First-principles data

crystal; functional; ΔEf [eV per atom]
cubic spinel zinc indate; DFT (PBE); -1.50